Computed values

According to DFT (LDA), Al1 In1 Zn1 Zr1 (space group Pmmm, #47) has a volume of 17.4 Å³/atom.

At the revTPSS level, Cl6 Co1 Rh1 (space group R-3, #148) (at 3 GPa) shows a net magnetic moment μ of 0.44 Bohr magnetons per atom.

In experiments on unstrained B (phase not stated), the band gap is 1.55 eV (298 K). At the hybrid DFT (HSE06) level, α-B (+1.6% biaxial strain in the (11-20) plane) shows a computed energy band gap of 1.98 eV.

According to DFT-PBEsol, Sr3Ta2O8 (space group R-3m) (remark: doubtful) has a harmonic average of the effective mass of holes over crystal directions of 2.148 mₑ.

At the BEEF-vdW level, B1 Pt6 Ti2 (space group Fm-3m, #225) shows an E_form of -0.55 eV/atom.

According to hybrid DFT (HSE06), Ce1 O1 Ru1 Sb1 (space group P4/nmm, #129) has a D(E) averaged from about 0.2 eV below to about 0.2 eV above EF of 0.185 states/eV per atom, a spin polarization around the Fermi energy of -0.98 % and a largest local spin magnetic moment μ_spin of 0.917 Bohr magnetons.

At the PET-OMat-S (machine-learned potential) level, Ag1 Zn1 Zr6 (space group Pm-3, #200) shows a Hill shear modulus of 48.37 GPa, a modulus of elasticity (Hill average) of 124.0 GPa, a stiffness matrix element C11 of 203.0 GPa, a stiffness matrix element C12 of 40.59 GPa, a stiffness matrix element C44 of 33.73 GPa and a polycrystalline Poisson's ratio ν (Hill average) of 0.282.

At the r2SCAN+rVV10 level, Sn1 Te2 (space group P63mc, #186) (+1.5% uniaxial strain along [0001]) shows a computed energy band gap of 0.00 eV.